orthorhombic NiGe (Pnma) (+1.6% biaxial strain in the (010) plane, other dimensions held) was studied in MACE-MPA-0 (machine-learned potential), where its strain energy equals 5.852 meV per atom and its mean in-plane stress σ∥ (positive = tensile) equals 4.119 GPa.
Sb2Se2Te (#160) (-2% uniaxial strain along [0001]) was studied in rVV10, where its strain energy equals 1.358 meV per atom and its uniaxial stress (+ tensile, − compressive) equals -0.730 GPa.
Within PET-OMat-S (machine-learned potential), rock-salt BaTe (+3% biaxial strain in the (110) plane, other dimensions held) is found to have a strain energy of 15.12 meV per atom and a mean in-plane stress σ∥ (positive = tensile) of 1.713 GPa.
half-Heusler TiPtGe (+1.5% uniaxial strain along [110]) was studied in DFT (r2SCAN), where its strain energy equals 2.303 meV per atom and its uniaxial stress (+ tensile, − compressive) equals 2.834 GPa.
Within hybrid DFT (HSE06), Ga3Al3P2Sb4 (#156) (+1.5% uniaxial strain along [11-20]) (remark: doubtful: the k-mesh, or the interpolation on it, may be too coarse) is found to have a strain energy of 2.144 meV per atom and a uniaxial stress (+ tensile, − compressive) of 1.657 GPa.
Within EAM (force field), fcc Ag (+1.5% biaxial strain in the (110) plane, other dimensions held) is found to have a strain energy of 5.459 meV per atom and a mean in-plane stress σ∥ (positive = tensile) of 3.274 GPa.
ZrS3 (#11) (+1.5% uniaxial strain along [010]) was studied in PET-OMat-S+D3(BJ) (machine-learned potential), where its strain energy equals 1.898 meV per atom and its uniaxial stress (+ tensile, − compressive) equals 1.979 GPa.
Within MACE-MPA-0 (machine-learned potential), Ga4AlSb5 (Imm2) (+2.25% shear strain between [001] and [010]) is found to have a strain energy of 1.677 meV per atom and a shearing stress of 0.800 GPa.
Within r²SCAN+D3(BJ)-ATM, HgZn3SeTe3 (#25) (+3.38% shear strain between [100] and [010]) is found to have a strain energy of 1.415 meV per atom and a shearing stress of 0.477 GPa.
Within r²SCAN+SOC, Ba2Tl2O5 (Ima2) (+2.4% biaxial strain in the (001) plane, other dimensions held) is found to have a strain energy of 12.82 meV per atom and a mean in-plane stress σ∥ (positive = tensile) of 4.424 GPa.
Within DFT (r2SCAN), stannite Cu2CdSiTe4 (-3% uniaxial strain along [100]) is found to have a strain energy of 3.234 meV per atom and a uniaxial stress (+ tensile, − compressive) of -1.197 GPa.
Within r²SCAN+SOC, SrBi2S6 (#162) (+1% uniaxial strain along [1-100]) is found to have a strain energy of 0.267 meV per atom and a uniaxial stress (+ tensile, − compressive) of 0.287 GPa.
Within PET-OMat-S (machine-learned potential), TaVIr2O8 (#71) (+1% biaxial strain in the (001) plane, other dimensions held) is found to have a strain energy of 4.021 meV per atom and a mean in-plane stress σ∥ (positive = tensile) of 5.573 GPa.
MgBe2ZnS4 (#111) (+2% biaxial strain in the (001) plane) was studied in DFT (PBEsol), where its strain energy equals 4.427 meV per atom and its mean in-plane stress σ∥ (positive = tensile) equals 2.001 GPa.
Within DFT (r2SCAN), stannite Cu2ZnSiTe4 (+2.4% biaxial strain in the (100) plane, other dimensions held) is found to have a strain energy of 11.25 meV per atom and a mean in-plane stress σ∥ (positive = tensile) of 2.674 GPa.
Within DFT (r2SCAN), V2MoO8 (#35) (-2.25% uniaxial strain along [010]) is found to have a strain energy of 4.440 meV per atom and a uniaxial stress (+ tensile, − compressive) of -4.490 GPa.
Within N12, ordered In0.5Ga0.5N (#166) (+0.8% biaxial strain in the (10-10) plane) is found to have a strain energy of 0.748 meV per atom and a mean in-plane stress σ∥ (positive = tensile) of 2.597 GPa.
Ti2CuAg3 (P-6m2) (-0.75% biaxial strain in the (11-20) plane) was studied in SevenNet-l3i5 (machine-learned potential), where its strain energy equals 0.894 meV per atom and its mean in-plane stress σ∥ (positive = tensile) equals -1.190 GPa.
Within PET-OMat-S (machine-learned potential), SrPtCuZn (#160) (+1.6% uniaxial strain along [1-100]) is found to have a strain energy of 1.507 meV per atom and a uniaxial stress (+ tensile, − compressive) of 1.346 GPa.
YGaAl2N4 (#25) (+3.6% uniaxial strain along [010]) was studied in MACE-MPA-0+D3(BJ) (machine-learned potential), where its strain energy equals 5.327 meV per atom and its uniaxial stress (+ tensile, − compressive) equals 3.502 GPa.
ZnS (R3m) (+4.5% biaxial strain in the (0001) plane, other dimensions held) was studied in DFT (LDA), where its strain energy equals 43.87 meV per atom and its mean in-plane stress σ∥ (positive = tensile) equals 7.557 GPa.
Ge2Si (#141) (-1% biaxial strain in the (110) plane) was studied in DFT (PBEsol), where its strain energy equals 2.017 meV per atom and its mean in-plane stress σ∥ (positive = tensile) equals -1.487 GPa.
MgSnN2 (I-42d) (-2% uniaxial strain along [100]) was studied in DFT (PBEsol), where its strain energy equals 1.462 meV per atom and its uniaxial stress (+ tensile, − compressive) equals -1.538 GPa.
Within WC, zinc-blende Si0.5Ge0.5 (#216) (+1.2% biaxial strain in the (111) plane) is found to have a strain energy of 3.591 meV per atom and a mean in-plane stress σ∥ (positive = tensile) of 2.225 GPa.
Ga2Te5 (#87) (-1.2% biaxial strain in the (001) plane) was studied in DFT (r2SCAN), where its strain energy equals 1.296 meV per atom and its mean in-plane stress σ∥ (positive = tensile) equals -0.475 GPa.
AlBNAs (R3m) (-3% biaxial strain in the (11-20) plane) was studied in DFT (PBEsol), where its strain energy equals 27.14 meV per atom and its mean in-plane stress σ∥ (positive = tensile) equals -11.94 GPa.
Within PET-OMat-S (machine-learned potential), β-Sn (#141) (-3% uniaxial strain along [110]) is found to have a strain energy of 3.861 meV per atom and a uniaxial stress (+ tensile, − compressive) of -1.491 GPa.
Cs2LiTlCl6 (#225) (+0.5% biaxial strain in the (001) plane) was studied in DFT (r2SCAN), where its strain energy equals 0.155 meV per atom and its mean in-plane stress σ∥ (positive = tensile) equals 0.171 GPa.
Y2ScInN4 (#65) (-2.4% biaxial strain in the (001) plane) was studied in PET-OMat-S (machine-learned potential), where its strain energy equals 17.68 meV per atom and its mean in-plane stress σ∥ (positive = tensile) equals -8.974 GPa.
Within TM, Ag3SO4F (P-43m) (-3% uniaxial strain along [110]) is found to have a strain energy of 1.010 meV per atom and a uniaxial stress (+ tensile, − compressive) of -0.804 GPa.
AlB3N4 (P-4m2) (-1.5% uniaxial strain along [110]) was studied in DFT (r2SCAN), where its strain energy equals 2.510 meV per atom and its uniaxial stress (+ tensile, − compressive) equals -7.315 GPa.
L12 Pd3Sn (+3% biaxial strain in the (110) plane, other dimensions held) was studied in rSCAN, where its strain energy equals 30.32 meV per atom and its mean in-plane stress σ∥ (positive = tensile) equals 9.398 GPa.